Simulation summary

Calculations on a Ga atom (neighbours O at 1.81, 1.82 and 1.86 Å; H at 1.61 Å; nearest metal Zn at 2.98 Å; 1.61 Å from the defect) at an O vacancy holding one H (charge +1; as H on metal; the missing O was bonded to 2 Ga and 1 Zn; nearest metals Ga at 1.7 Å, Zn at 1.8 Å, Ga at 2.1 Å, Zn at 3.6 Å and In at 3.6 Å) in InGaZnO4 (amorphous, quench rate = 3 K/ps) with DFT-r2SCAN (remark: not checked against measurements; a learned potential made the glass; includes a lasting rearrangement of the glass; without the cell's charged background, about 0.2 eV higher per unit of positive charge; with the core hole its sign may differ) yield an initial-state Ga 1s core-level shift (CLS) from the mean Ga binding energy in the defect-free film of 0.12 eV and a Ga 1s binding energy shift in the initial-state approximation, relative to the same atom without the defect of 0.49 eV.